1. Cs2CdSbH (space group #11): DFT (PBEsol) G_VRH 6.89 GPa, Young's modulus (Voigt–Reuss–Hill average) 17.71 GPa, Poisson's ratio (Hill) 0.285, longitudinal sound speed in the polycrystalline material 2.250 km s⁻¹, isotropic aggregate V_S 1.234 km s⁻¹, Debye temperature from elastic constants 123.2 K
2. La2Fe4AsPN2 (space group #38): MACE-MPA-0 (machine-learned potential) G_VRH 50.53 GPa, Young's modulus (Voigt–Reuss–Hill average) 127.4 GPa, Γ-point frequency of the computational cell's topmost phonon branch 439.1 cm^-1, Poisson's ratio (Hill) 0.261, longitudinal sound speed in the polycrystalline material 4.554 km s⁻¹, isotropic aggregate V_S 2.591 km s⁻¹
3. PdSi3P2 (space group #1): PET-MAD-S 1.6 (machine-learned potential) G_VRH 63.18 GPa, Young's modulus (Voigt–Reuss–Hill average) 158.5 GPa, Poisson's ratio (Hill) 0.254, longitudinal sound speed in the polycrystalline material 6.856 km s⁻¹, isotropic aggregate V_S 3.937 km s⁻¹, Debye temperature from elastic constants 504.8 K
4. Cu2SnSSe2 (space group Cmc21): PET-OMat-S (machine-learned potential) G_VRH 20.80 GPa, Young's modulus (Voigt–Reuss–Hill average) 55.73 GPa, Poisson's ratio (Hill) 0.340, longitudinal sound speed in the polycrystalline material 4.027 km s⁻¹, isotropic aggregate V_S 1.984 km s⁻¹, Debye temperature from elastic constants 233.8 K
5. Tl4ZrTe4 (space group C2/m): DFT (PBEsol) G_VRH 11.29 GPa, Young's modulus (Voigt–Reuss–Hill average) 28.73 GPa, Poisson's ratio (Hill) 0.273, longitudinal sound speed in the polycrystalline material 2.108 km s⁻¹, isotropic aggregate V_S 1.179 km s⁻¹
6. Ca2AlGaAs2O2 (space group Cm): MACE-MPA-0+D3(BJ) (machine-learned potential) G_VRH 37.91 GPa, Young's modulus (Voigt–Reuss–Hill average) 96.93 GPa, Γ-point frequency of the computational cell's topmost phonon branch 707.0 cm^-1, mixing enthalpy with respect to P63mc CaAlAsO and P63mc CaGaAsO 4.407 meV atom⁻¹, Poisson's ratio (Hill) 0.278, longitudinal sound speed in the polycrystalline material 5.522 km s⁻¹
7. MgAl3Sc2Cd2 (space group #71): PET-OMAD-S (machine-learned potential) G_VRH 32.57 GPa, Young's modulus (Voigt–Reuss–Hill average) 84.50 GPa, Γ-point frequency of the computational cell's topmost phonon branch 287.3 cm^-1, Poisson's ratio (Hill) 0.297, longitudinal sound speed in the polycrystalline material 4.954 km s⁻¹, isotropic aggregate V_S 2.661 km s⁻¹
8. Sr3In2As4 (space group #12): SevenNet-l3i5 (machine-learned potential) G_VRH 17.04 GPa, Young's modulus (Voigt–Reuss–Hill average) 43.21 GPa, Poisson's ratio (Hill) 0.268, longitudinal sound speed in the polycrystalline material 3.420 km s⁻¹, isotropic aggregate V_S 1.927 km s⁻¹, Debye temperature from elastic constants 201.4 K